Relaxed structures from a DFT study of these cases:
- C on Ga's site with added H near the interface of Si3N4 on the polar faces of GaN
- C on Ga's site near the interface of Si3N4 on the polar faces of GaN

They can include metastable forms and reference structures, such as a clean host or a free molecule. Learned potentials proposed many of the starting structures, and made any amorphous part.

A periodic cell (CGa74H22N146Si50, charge +2), relaxed in r2SCAN:
293
Lattice="11.4786 0 0 -0.4415 11.4701 0 -0.2932 -0.2245 23.9293" pbc="T T T"
H 7.288 10.252 0.053
N 10.157 1.227 0.467
N 0.032 6.624 0.55
N 9.183 4.406 0.715
N 6.993 1.967 0.832
N 6.131 4.981 0.788
N 10.541 9.636 0.783
N 4.299 11.085 0.789
N 1.678 0.424 0.892
N 3.836 2.711 0.854
N 0.756 3.571 0.856
N 3.049 5.781 0.917
N 8.291 7.347 0.933
N 5.273 8.076 0.93
N 2.159 8.853 0.87
N 7.426 10.389 1.046
Ga 8.744 2.494 1.251
Ga 10.127 7.833 1.291
Ga 9.241 10.966 1.329
Ga 6.527 0.263 1.434
Ga 0.396 1.684 1.368
Ga 5.686 3.174 1.416
Ga 10.95 4.884 1.438
Ga 4.753 6.258 1.428
Ga 1.765 7.027 1.386
Ga 0.829 10.175 1.413
Ga 3.375 0.898 1.46
Ga 2.577 4.078 1.472
Ga 7.844 5.559 1.483
Ga 3.919 9.336 1.497
Ga 7.008 8.602 1.597
N 8.802 2.492 3.291
N 10.101 7.839 3.258
N 9.237 10.905 3.338
N 6.531 0.187 3.401
N 3.466 0.941 3.421
N 0.35 1.747 3.357
N 5.653 3.268 3.391
N 2.562 3.998 3.422
N 10.962 4.856 3.386
N 7.886 5.566 3.432
N 4.808 6.31 3.413
N 1.659 7.085 3.402
N 3.915 9.354 3.424
N 0.788 10.106 3.413
N 7.029 8.591 3.52
Ga 7.008 1.99 3.943
Ga 1.668 0.446 3.985
Ga 10.097 1.215 3.996
Ga 3.894 2.731 4.027
Ga 0.795 3.516 4.003
Ga 9.208 4.251 3.99
Ga 6.105 5.035 4.037
Ga 3.007 5.802 3.98
Ga -0.101 6.645 4.038
Ga 8.416 7.345 4.036
Ga 2.13 8.86 4.023
Ga 10.514 9.573 3.992
Ga 7.455 10.433 3.999
Ga 5.234 8.074 4.061
Ga 4.342 11.154 4.051
N 7.001 1.985 5.923
N 1.638 0.413 5.969
N 10.104 1.14 5.967
N 3.887 2.746 5.983
N 0.772 3.555 5.965
N 9.202 4.252 5.959
N 6.162 5.08 5.998
N 2.965 5.827 5.958
N 5.283 8.084 6.001
N 2.154 8.876 5.972
N 10.45 9.281 6.049
N 7.454 10.427 5.952
N 4.338 11.156 5.999
N -0.32 6.828 6.068
N 8.678 7.44 6.074
Ga 6.546 0.216 6.591
Ga 3.424 0.948 6.614
Ga 0.366 1.732 6.626
Ga 8.761 2.434 6.574
Ga 5.675 3.245 6.58
Ga 2.559 4.028 6.602
Ga 10.929 4.832 6.598
Ga 7.957 5.596 6.562
Ga 4.764 6.306 6.597
Ga 1.663 7.133 6.601
C 10.116 7.865 6.568
Ga 7.057 8.655 6.55
Ga 3.923 9.369 6.613
Ga 0.796 10.079 6.625
Ga 9.214 10.816 6.619
N 10.143 7.871 8.151
N 8.754 2.417 8.523
N 5.634 3.191 8.528
N 10.985 4.77 8.532
N 7.834 5.39 8.519
N 4.771 6.278 8.54
N 1.707 7.085 8.525
N 6.97 8.675 8.484
N 3.9 9.341 8.547
N 6.525 0.199 8.55
N 3.433 0.946 8.567
N 0.383 1.715 8.595
N 2.571 4.008 8.556
N 0.838 10.136 8.579
N 9.211 10.866 8.568
Ga 8.467 7.728 9.039
Ga 9.258 4.158 9.126
Ga -0.063 6.585 9.058
Ga 5.223 8.063 9.144
Ga 10.097 1.189 9.202
Ga 6.973 1.967 9.197
Ga 3.872 2.72 9.221
Ga 0.842 3.496 9.247
Ga 6.011 4.942 9.164
Ga 2.992 5.788 9.2
Ga 2.15 8.847 9.231
Ga 7.413 10.455 9.203
Ga 4.305 11.13 9.183
Ga 1.71 0.44 9.286
Ga 10.598 9.725 9.256
H 8.013 5.952 9.352
N 8.378 7.386 10.911
N 9.196 4.325 11.026
N -0.081 6.649 10.979
N 10.06 1.227 11.131
N 6.132 4.977 11.096
N 2.995 5.796 11.136
N 5.249 8.035 11.065
N 4.273 11.087 11.112
N 6.987 1.956 11.154
N 3.89 2.748 11.169
N 0.822 3.524 11.231
N 2.152 8.828 11.17
N 7.423 10.392 11.151
N 1.706 0.418 11.252
N 10.554 9.727 11.266
Ga 10.96 4.873 11.629
Ga 6.463 0.155 11.732
Ga 8.769 2.547 11.704
Ga 7.87 5.609 11.695
Ga 4.785 6.245 11.713
Ga 10.11 7.895 11.725
Ga 6.995 8.579 11.681
Ga 5.657 3.202 11.796
Ga 1.665 7.05 11.796
Ga 3.937 9.278 11.76
Ga 3.476 0.954 11.877
Ga 0.348 1.705 11.858
Ga 2.6 4.045 11.935
Ga 9.12 10.994 11.883
Ga 0.944 10.099 12.017
H 3.69 1.09 13.443
H 0.213 1.505 13.39
N 8.955 2.947 13.538
N 6.105 0.002 13.556
N 10.804 5.204 13.554
N 8.103 5.781 13.583
N 5.022 6.092 13.595
N 10 7.823 13.605
N 6.992 8.264 13.555
N 1.398 7.126 13.712
N 4.064 8.678 13.729
N 2.955 4.274 13.797
N 9.038 -0.02 13.92
N 5.583 3.125 13.867
N 1.56 9.81 13.946
H -0.002 4.538 13.977
H 6.555 3.379 14.086
Si 9.164 4.572 14.061
Si 8.407 7.422 14.14
H 4.268 9.611 14.124
Si 5.5 7.603 14.188
Si -0.213 6.836 14.259
Si 4.558 4.644 14.365
H 0.452 2.657 14.452
Si 2.384 8.33 14.474
H 9.336 10.96 14.483
Si 5.623 1.329 14.606
Si 6.971 11.168 14.621
Si 8.852 1.713 14.71
N 0.55 3.411 15.135
Si 0.894 10.596 15.249
N 7.279 1.368 15.282
Si 2.176 3.903 15.269
N 1.525 0.803 15.503
N 9.211 4.337 15.725
N 10.669 10.644 15.671
N 3.372 2.735 15.846
N 8.471 7.851 15.841
N 4.667 0.459 15.906
N 10.108 1.838 15.901
N 5.7 7.646 15.893
N 6.598 10.165 15.923
N -0.387 6.786 16.002
N 4.713 4.828 16.089
Si 10.618 3.464 16.167
N 2.808 8.035 16.153
Si -0.098 0.801 16.287
Si 3.023 1.174 16.283
H 9.036 5.116 16.347
N 1.955 5.253 16.393
Si 7.043 8.58 16.446
Si 9.805 7.577 16.896
Si 4.378 7.919 16.893
N 1.287 10.014 16.884
Si 5.277 10.856 16.925
Si 4.541 3.336 16.989
H 6.438 2.067 17.087
Si 3.447 5.388 17.206
Si 0.503 5.748 17.152
Si -0.365 10.189 17.294
N 4.249 9.568 17.52
N 11.072 4.207 17.609
Si 2.511 9.16 17.6
N 5.699 2.358 17.73
H 6.808 6.034 17.844
N 2.597 1.345 17.93
N 10.298 8.908 17.935
N -0.142 0.307 18.002
N 9.395 6.426 18.083
N 4.066 6.694 18.098
N 6.853 0.111 18.176
N 3.495 3.995 18.201
N 7.088 8.758 18.155
H 2.056 0.602 18.345
N 0.604 6.745 18.584
H 8.737 2.133 18.675
Si 7.926 5.981 18.799
Si 2.674 2.723 18.944
Si 7.374 10.353 18.887
N 9.649 2.198 19.121
Si 10.064 3.878 19.055
Si 5.915 1.267 19.162
N 8.358 4.419 19.346
N 2.109 8.845 19.334
Si 10.365 0.676 19.42
Si 10.566 6.504 19.371
N 8.981 10.664 19.506
Si 10.111 9.287 19.644
Si 6.503 8.116 19.724
Si 4.277 6.27 19.829
Si 1.606 7.263 19.94
N 4.979 -0.074 19.962
N 1.3 3.018 19.975
N 3.814 2.295 20.132
N 10.932 4.971 20.079
N 5.428 4.896 20.182
N 2.565 5.853 20.272
N 7.5 6.852 20.254
N 9.898 7.762 20.32
N 4.894 7.916 20.275
N 6.643 9.745 20.325
N 6.404 2.466 20.384
Si 7.118 4.032 20.448
N 2.143 0.314 20.517
Si 1.129 4.646 20.616
N -0.027 9.881 20.596
Si 1.718 10.057 20.585
Si 3.777 0.733 20.805
Si 4.898 3.361 20.769
Si 4.781 9.724 20.81
N 10.987 0.931 21.144
Si 1.13 1.591 21.064
H -0.389 10.691 21.116
Si 8.694 7.367 21.476
H 0.162 8.225 21.523
N 0.705 7.362 21.566
N 3.136 9.866 21.684
Si 7.258 10.084 21.926
N 8.363 0.276 22.16
N 7.363 4.298 22.194
N 0.779 4.821 22.33
N 8.203 8.736 22.339
N 4.519 3.63 22.433
N 9.549 6.022 22.378
N 5.53 10.134 22.418
H 7.555 0.826 22.475
N 4.075 0.931 22.486
Si 9.802 1.252 22.498
N 10.116 3.028 22.545
N 1.669 2.288 22.558
H 5.492 6.121 22.59
Si -0.159 6.229 22.643
Si 8.968 4.395 22.852
Si 5.788 4.721 22.956
Si 4.048 10.815 22.96
Si 3.427 2.398 23.055
Si 0.378 3.348 23.054
H 10.192 9.425 23.69
H 5.038 7.909 23.839
H 1.911 8.627 23.775
H 7.91 7.274 23.852

A periodic cell (CGa74H22N146Si50, charge +2), relaxed in r2SCAN:
293
Lattice="11.4786 0 0 -0.4415 11.4701 0 -0.2932 -0.2245 23.9293" pbc="T T T"
H 7.3 10.244 0.059
N 10.159 1.223 0.468
N 0.034 6.624 0.547
N 9.184 4.403 0.712
N 6.993 1.959 0.827
N 6.132 4.979 0.787
N 10.542 9.635 0.789
N 4.302 11.083 0.794
N 1.68 0.422 0.892
N 3.835 2.709 0.852
N 0.758 3.568 0.853
N 3.051 5.78 0.916
N 8.293 7.347 0.934
N 5.278 8.076 0.933
N 2.164 8.853 0.875
N 7.429 10.384 1.052
Ga 8.745 2.488 1.246
Ga 10.128 7.83 1.292
Ga 9.242 10.962 1.34
Ga 6.531 0.257 1.44
Ga 0.398 1.682 1.367
Ga 5.687 3.167 1.409
Ga 10.953 4.882 1.431
Ga 4.755 6.26 1.427
Ga 1.767 7.025 1.384
Ga 0.831 10.173 1.416
Ga 3.376 0.896 1.46
Ga 2.579 4.076 1.471
Ga 7.846 5.557 1.478
Ga 3.924 9.334 1.506
Ga 7.011 8.598 1.607
N 8.804 2.48 3.28
N 10.104 7.834 3.26
N 6.539 0.178 3.411
N 3.468 0.937 3.422
N 0.352 1.743 3.357
N 5.654 3.258 3.382
N 2.566 3.995 3.421
N 10.969 4.852 3.375
N 7.889 5.557 3.425
N 4.81 6.316 3.412
N 1.663 7.084 3.4
N 3.923 9.35 3.436
N 0.789 10.103 3.415
N 9.235 10.895 3.352
N 7.035 8.582 3.531
Ga 7.012 1.986 3.943
Ga 1.67 0.442 3.987
Ga 10.098 1.21 3.997
Ga 3.897 2.728 4.028
Ga 0.799 3.513 4
Ga 9.216 4.239 3.969
Ga 6.101 5.027 4.018
Ga 3.011 5.8 3.977
Ga -0.096 6.638 4.034
Ga 8.422 7.332 4.038
Ga 2.132 8.857 4.023
Ga 10.517 9.565 3.998
Ga 7.455 10.419 4.023
Ga 5.245 8.071 4.08
Ga 4.345 11.154 4.055
N 7.004 1.98 5.924
N 9.221 4.227 5.924
N 1.639 0.41 5.972
N 10.104 1.131 5.968
N 3.889 2.744 5.984
N 0.777 3.553 5.962
N 6.143 5.067 5.968
N 2.97 5.828 5.954
N 5.309 8.087 6.034
N 2.156 8.877 5.97
N 7.449 10.393 5.993
N 4.338 11.16 6.001
N -0.313 6.82 6.063
N 8.687 7.42 6.076
N 10.453 9.272 6.057
Ga 7.943 5.525 6.536
Ga 6.545 0.214 6.596
Ga 3.422 0.952 6.619
Ga 0.366 1.731 6.624
Ga 8.766 2.432 6.574
Ga 5.675 3.247 6.584
Ga 2.562 4.029 6.6
Ga 10.93 4.825 6.594
Ga 4.768 6.3 6.596
Ga 1.67 7.133 6.594
C 10.124 7.85 6.57
Ga 7.108 8.601 6.58
Ga 3.923 9.376 6.609
Ga 0.794 10.078 6.631
Ga 9.216 10.812 6.625
N 10.149 7.867 8.157
N 8.754 2.456 8.524
N 5.654 3.254 8.532
N 10.986 4.782 8.529
N 7.884 5.497 8.461
N 4.776 6.29 8.539
N 1.739 7.098 8.519
N 3.851 9.385 8.541
N 6.513 0.234 8.553
N 3.426 0.972 8.571
N 0.38 1.727 8.591
N 2.568 4.018 8.553
N 6.899 8.717 8.56
N 0.798 10.142 8.583
N 9.201 10.891 8.568
Ga 8.624 7.113 9.026
Ga 9.219 4.223 9.122
Ga -0.006 6.583 9.056
Ga 5.101 8.082 9.147
Ga 10.094 1.217 9.2
Ga 6.97 2.006 9.193
Ga 3.888 2.752 9.218
Ga 0.838 3.504 9.244
Ga 6.107 5.021 9.159
Ga 3.007 5.784 9.201
Ga 2.115 8.873 9.234
Ga 10.54 9.689 9.24
Ga 7.42 10.525 9.211
Ga 4.295 11.16 9.189
Ga 1.696 0.446 9.284
H 7.281 8.318 9.422
N 8.367 7.395 10.901
N 9.193 4.341 11.028
N -0.086 6.662 10.974
N 10.056 1.241 11.129
N 6.136 4.997 11.096
N 2.993 5.808 11.136
N 5.237 8.053 11.063
N 4.268 11.102 11.115
N 6.985 1.973 11.151
N 3.89 2.764 11.167
N 0.82 3.536 11.228
N 2.144 8.841 11.172
N 7.417 10.409 11.153
N 1.701 0.43 11.251
N 10.543 9.738 11.261
Ga 10.957 4.883 11.626
Ga 6.457 0.176 11.733
Ga 8.767 2.564 11.7
Ga 7.867 5.627 11.687
Ga 4.784 6.254 11.712
Ga 10.098 7.914 11.719
Ga 6.988 8.6 11.694
Ga 5.657 3.224 11.789
Ga 1.662 7.061 11.797
Ga 3.926 9.298 11.771
Ga 3.469 0.972 11.874
Ga 0.344 1.718 11.855
Ga 2.598 4.056 11.934
Ga 9.12 11.007 11.882
Ga 0.93 10.111 12.012
H 3.681 1.104 13.441
H 0.206 1.515 13.387
N 8.954 2.955 13.536
N 6.103 0.012 13.556
N 10.801 5.213 13.551
N 8.097 5.787 13.585
N 5.015 6.102 13.596
N 9.995 7.829 13.601
N 6.988 8.27 13.555
N 1.395 7.133 13.711
N 4.059 8.689 13.732
N 2.953 4.281 13.796
N 9.035 -0.011 13.92
N 5.582 3.137 13.865
N 1.554 9.817 13.945
H -0.005 4.546 13.974
H 6.554 3.391 14.084
Si 9.16 4.58 14.059
Si 8.404 7.424 14.14
H 4.263 9.62 14.133
Si 5.494 7.61 14.189
Si -0.217 6.842 14.256
H 0.449 2.664 14.449
Si 4.556 4.65 14.364
Si 2.378 8.338 14.475
H 9.333 10.969 14.483
Si 5.62 1.34 14.605
Si 6.968 11.178 14.622
Si 8.85 1.723 14.708
N 0.548 3.418 15.133
Si 0.89 10.603 15.248
N 7.277 1.378 15.282
Si 2.174 3.908 15.268
N 1.522 0.809 15.504
N 9.209 4.344 15.723
N 10.665 10.649 15.671
N 3.37 2.74 15.845
N 8.468 7.858 15.84
N 4.665 0.465 15.905
N 10.105 1.844 15.9
N 5.697 7.653 15.893
N 6.595 10.172 15.921
N -0.39 6.792 16
N 4.711 4.833 16.089
Si 10.616 3.47 16.165
N 2.805 8.04 16.153
Si -0.101 0.807 16.287
Si 3.022 1.179 16.281
H 9.033 5.121 16.346
N 1.953 5.258 16.393
Si 7.041 8.587 16.446
Si 9.802 7.583 16.895
Si 4.374 7.924 16.894
N 1.284 10.02 16.883
Si 5.274 10.862 16.924
Si 4.54 3.34 16.988
H 6.438 2.073 17.088
Si 0.5 5.754 17.15
Si 3.445 5.391 17.206
Si -0.369 10.194 17.294
N 4.246 9.574 17.52
N 11.07 4.212 17.608
Si 2.508 9.166 17.6
N 5.697 2.362 17.73
H 6.806 6.038 17.843
N 2.597 1.348 17.929
N 10.295 8.913 17.935
N -0.145 0.312 18.002
N 9.393 6.43 18.082
N 4.064 6.698 18.098
N 6.851 0.115 18.176
N 3.494 3.999 18.2
N 7.086 8.762 18.154
H 2.056 0.604 18.344
N 0.601 6.749 18.583
H 8.736 2.136 18.673
Si 7.925 5.985 18.798
Si 2.674 2.725 18.943
Si 7.372 10.356 18.887
N 9.646 2.201 19.121
Si 10.062 3.882 19.053
Si 5.913 1.269 19.162
N 8.356 4.422 19.344
N 2.108 8.848 19.333
Si 10.362 0.679 19.42
Si 10.564 6.508 19.37
N 8.979 10.667 19.506
Si 10.109 9.29 19.644
Si 6.502 8.118 19.723
Si 4.276 6.273 19.828
Si 1.605 7.265 19.938
N 4.979 -0.073 19.963
N 1.3 3.02 19.974
N 3.814 2.295 20.131
N 10.931 4.974 20.077
N 5.426 4.898 20.182
N 2.563 5.856 20.27
N 7.498 6.855 20.252
N 9.896 7.765 20.32
N 4.893 7.919 20.275
N 6.642 9.747 20.325
N 6.403 2.468 20.383
Si 7.116 4.035 20.446
N 2.143 0.314 20.516
Si 1.128 4.648 20.613
N -0.029 9.883 20.597
Si 1.717 10.059 20.586
Si 3.776 0.733 20.805
Si 4.897 3.362 20.768
Si 4.78 9.726 20.811
N 10.986 0.932 21.143
Si 1.129 1.591 21.062
H -0.39 10.693 21.115
Si 8.692 7.367 21.476
H 0.161 8.226 21.523
N 0.704 7.363 21.564
N 3.135 9.867 21.685
Si 7.256 10.084 21.927
N 8.363 0.275 22.162
N 7.363 4.299 22.192
N 0.778 4.821 22.328
N 8.201 8.736 22.341
N 4.518 3.63 22.432
N 9.549 6.022 22.376
N 5.529 10.133 22.42
H 7.556 0.825 22.482
N 4.075 0.929 22.487
Si 9.802 1.25 22.498
N 10.116 3.026 22.544
N 1.669 2.287 22.556
H 5.49 6.122 22.591
Si -0.159 6.23 22.641
Si 8.968 4.394 22.85
Si 5.786 4.721 22.955
Si 4.048 10.814 22.963
Si 3.426 2.397 23.054
Si 0.378 3.347 23.052
H 10.192 9.428 23.696
H 5.046 7.916 23.843
H 1.92 8.63 23.78
H 7.91 7.28 23.854

A periodic cell (CGa74H22N146Si50, charge +2), relaxed in r2SCAN:
293
Lattice="11.4786 0 0 -0.4415 11.4701 0 -0.2932 -0.2245 23.9293" pbc="T T T"
H 7.283 10.252 0.053
N 10.157 1.219 0.47
N 0.032 6.615 0.549
N 9.184 4.397 0.716
N 6.993 1.958 0.825
N 6.13 4.971 0.79
N 10.539 9.627 0.784
N 4.297 11.079 0.791
N 1.677 0.419 0.895
N 3.836 2.703 0.856
N 0.756 3.561 0.859
N 3.044 5.771 0.916
N 8.29 7.333 0.923
N 5.266 8.066 0.919
N 2.158 8.844 0.868
N 7.422 10.381 1.046
Ga 8.743 2.484 1.249
Ga 10.124 7.82 1.284
Ga 9.238 10.955 1.329
Ga 6.524 0.257 1.433
Ga 0.394 1.676 1.371
Ga 5.687 3.162 1.415
Ga 10.951 4.875 1.438
Ga 4.749 6.248 1.423
Ga 1.763 7.018 1.388
Ga 0.83 10.167 1.408
Ga 3.374 0.891 1.463
Ga 2.577 4.068 1.477
Ga 7.844 5.548 1.484
Ga 3.918 9.327 1.496
Ga 7.004 8.585 1.581
N 10.1 7.819 3.248
N 8.801 2.475 3.29
N 9.231 10.886 3.344
N 6.525 0.179 3.398
N 3.464 0.932 3.426
N 0.346 1.736 3.365
N 5.654 3.25 3.389
N 2.562 3.986 3.428
N 10.964 4.843 3.384
N 7.886 5.55 3.428
N 4.802 6.298 3.404
N 1.656 7.076 3.402
N 3.914 9.344 3.423
N 0.791 10.097 3.41
N 7.024 8.565 3.501
Ga 1.668 0.436 3.986
Ga 10.092 1.201 3.995
Ga 7.009 1.977 3.951
Ga 3.897 2.721 4.033
Ga 0.794 3.508 4.006
Ga 9.21 4.237 3.983
Ga 6.1 5.021 4.026
Ga 3.006 5.793 3.98
Ga -0.104 6.631 4.042
Ga 8.415 7.329 4.038
Ga 2.13 8.848 4.024
Ga 10.521 9.548 3.969
Ga 7.432 10.403 3.978
Ga 5.232 8.058 4.058
Ga 4.339 11.143 4.054
N 7.012 1.969 5.939
N 9.214 4.225 5.943
N 7.42 10.381 5.926
N 1.639 0.407 5.977
N 10.099 1.103 5.984
N 3.894 2.736 5.991
N 0.771 3.544 5.973
N 6.144 5.059 5.973
N 2.958 5.82 5.956
N 5.275 8.067 5.995
N 2.151 8.869 5.973
N 10.461 9.254 6.03
N 4.337 11.148 6.002
N -0.323 6.81 6.075
N 8.68 7.421 6.058
Ga 9.202 10.731 6.49
Ga 6.55 0.195 6.592
Ga 3.429 0.943 6.621
Ga 0.364 1.723 6.615
Ga 8.774 2.429 6.578
Ga 5.684 3.241 6.592
Ga 2.566 4.023 6.598
Ga 10.926 4.826 6.606
Ga 7.941 5.548 6.562
Ga 4.762 6.291 6.597
Ga 1.659 7.126 6.603
C 10.099 7.842 6.574
Ga 7.055 8.607 6.573
Ga 3.925 9.356 6.612
Ga 0.795 10.072 6.626
N 10.092 7.874 8.172
H 9.412 0.242 8.483
N 8.777 2.484 8.549
N 5.683 3.22 8.543
N 10.989 4.786 8.544
N 7.869 5.556 8.483
N 4.775 6.267 8.538
N 1.71 7.093 8.528
N 6.963 8.576 8.499
N 3.892 9.348 8.548
N 9.106 10.704 8.457
N 6.548 0.181 8.557
N 3.441 0.959 8.576
N 0.44 1.76 8.599
N 2.605 4.025 8.553
N 0.81 10.146 8.581
Ga 8.345 7.346 9.032
Ga 9.19 4.339 9.134
Ga -0.073 6.617 9.054
Ga 5.208 8.048 9.141
Ga 6.988 1.96 9.211
Ga 3.91 2.742 9.223
Ga 6.115 5.006 9.158
Ga 3.013 5.805 9.202
Ga 2.142 8.856 9.229
Ga 10.564 9.652 9.225
Ga 7.331 10.313 9.21
Ga 4.308 11.134 9.183
Ga 1.723 0.433 9.303
Ga 0.894 3.572 9.257
Ga 10.244 1.633 9.396
N 9.198 4.334 11.044
N -0.083 6.662 10.981
N 8.372 7.386 10.954
N 6.144 4.985 11.102
N 2.998 5.808 11.139
N 5.246 8.04 11.067
N 7.419 10.39 11.148
N 4.275 11.091 11.112
N 10.078 1.266 11.205
N 6.993 1.957 11.165
N 3.896 2.756 11.172
N 0.83 3.539 11.242
N 2.148 8.838 11.17
N 10.542 9.737 11.241
N 1.71 0.427 11.264
Ga 10.959 4.892 11.642
Ga 6.465 0.154 11.735
Ga 8.739 2.585 11.749
Ga 7.875 5.638 11.699
Ga 4.794 6.249 11.714
Ga 10.089 7.902 11.721
Ga 7.004 8.567 11.687
Ga 5.663 3.22 11.795
Ga 1.662 7.058 11.796
Ga 3.937 9.279 11.763
Ga 3.489 0.961 11.881
Ga 0.399 1.727 11.92
Ga 2.616 4.062 11.943
Ga 9.117 10.985 11.865
Ga 0.936 10.1 12.015
H 3.688 1.095 13.447
H 0.254 1.509 13.438
N 6.108 0.007 13.559
N 8.952 2.964 13.568
N 10.802 5.216 13.566
N 8.098 5.792 13.605
N 5.023 6.1 13.6
N 10.003 7.838 13.609
N 6.99 8.28 13.569
N 1.4 7.132 13.714
N 4.063 8.685 13.733
N 2.962 4.279 13.804
N 9.041 -0.013 13.913
N 5.589 3.13 13.872
N 1.556 9.815 13.947
H -0.003 4.552 13.99
H 6.561 3.385 14.091
Si 9.16 4.592 14.085
Si 8.408 7.433 14.146
H 4.266 9.618 14.127
Si 5.502 7.611 14.194
Si -0.213 6.85 14.263
Si 4.565 4.65 14.37
H 0.456 2.666 14.464
Si 2.385 8.335 14.476
H 9.34 10.965 14.473
Si 5.628 1.333 14.61
Si 6.974 11.166 14.621
Si 8.853 1.717 14.723
N 0.554 3.421 15.144
N 7.282 1.366 15.289
Si 2.182 3.91 15.276
Si 0.894 10.599 15.253
N 1.527 0.806 15.509
N 9.216 4.347 15.746
N 10.669 10.648 15.677
N 8.475 7.859 15.849
N 4.67 0.462 15.908
N 10.114 1.843 15.908
N 3.375 2.739 15.851
N 5.701 7.65 15.899
N 6.601 10.168 15.927
N -0.383 6.793 16.008
N 4.718 4.83 16.095
Si 10.623 3.47 16.177
N 2.81 8.04 16.157
Si -0.094 0.804 16.295
Si 3.027 1.177 16.286
H 9.051 5.125 16.373
N 1.961 5.26 16.398
Si 7.045 8.583 16.451
Si 9.808 7.582 16.901
Si 4.379 7.922 16.898
N 1.288 10.017 16.887
Si 5.28 10.859 16.928
Si 4.545 3.338 16.993
H 6.442 2.069 17.092
Si 3.453 5.39 17.212
Si 0.507 5.754 17.156
Si -0.364 10.191 17.299
N 4.25 9.572 17.525
N 11.081 4.21 17.619
Si 2.513 9.164 17.603
N 5.701 2.359 17.734
H 6.812 6.035 17.846
N 2.601 1.346 17.933
N 10.302 8.911 17.942
N -0.139 0.309 18.009
N 9.399 6.428 18.088
N 4.069 6.697 18.104
N 6.856 0.112 18.18
N 3.498 3.997 18.205
N 7.09 8.76 18.159
H 2.062 0.601 18.349
N 0.607 6.747 18.59
H 8.738 2.136 18.685
Si 7.93 5.982 18.802
Si 2.677 2.724 18.947
Si 7.376 10.354 18.891
N 9.652 2.2 19.126
Si 10.069 3.88 19.061
Si 5.917 1.267 19.166
N 2.111 8.846 19.337
Si 10.366 0.677 19.425
N 8.362 4.42 19.35
Si 10.569 6.505 19.376
N 8.983 10.665 19.511
Si 6.505 8.116 19.727
Si 10.113 9.288 19.65
Si 4.28 6.271 19.833
Si 1.61 7.263 19.944
N 4.982 -0.076 19.966
N 1.304 3.017 19.979
N 3.818 2.293 20.133
N 10.936 4.973 20.085
N 5.431 4.895 20.186
N 2.568 5.853 20.276
N 7.502 6.853 20.256
N 9.901 7.762 20.325
N 4.897 7.916 20.28
N 6.645 9.745 20.328
N 6.407 2.466 20.386
N 2.146 0.312 20.518
Si 7.12 4.032 20.45
Si 1.133 4.646 20.619
N -0.025 9.88 20.604
Si 1.72 10.056 20.589
Si 3.779 0.732 20.807
Si 4.901 3.36 20.772
Si 4.783 9.724 20.813
N 10.99 0.929 21.147
Si 1.133 1.589 21.066
H -0.386 10.69 21.123
Si 8.696 7.365 21.479
H 0.165 8.223 21.529
N 0.708 7.36 21.57
N 3.138 9.864 21.687
Si 7.26 10.083 21.929
N 8.365 0.274 22.163
N 7.365 4.295 22.196
N 0.782 4.816 22.334
N 8.206 8.735 22.341
N 4.519 3.627 22.435
N 9.55 6.018 22.379
N 5.532 10.133 22.422
H 7.558 0.824 22.48
N 4.077 0.927 22.488
Si 9.804 1.249 22.5
N 10.118 3.023 22.547
N 1.671 2.284 22.561
H 5.494 6.116 22.594
Si -0.157 6.224 22.644
Si 8.97 4.39 22.854
Si 5.789 4.715 22.958
Si 4.048 10.812 22.962
Si 3.428 2.394 23.057
Si 0.38 3.343 23.057
H 10.189 9.419 23.69
H 7.91 7.252 23.842
H 5.024 7.899 23.828
H 1.911 8.614 23.773
